Calculations on Cs3Ba2UTe6 (C2/m) with r2SCAN+rVV10 yield a minimum uranium–tellurium bond distance d_min of 3.03 angstrom, a minimum barium–tellurium bond distance d_min of 3.47 angstrom and a minimum cesium–tellurium bond distance d_min of 3.75 angstrom.

Calculations on K3LiMg2Cl8 (P-3m1) with r2SCAN+rVV10 yield an electron DOS mass mde of 0.46 m₀, a CB effective density of states at 300 K of 7.7e+18 cm^-3, an energy separation to the next conduction band of 1.84 eV, a mh* of 2.8 m₀, a hole DOS mass mdh of 4.7 m₀ and a Nv at 300 K of 2.5e+20 cm^-3.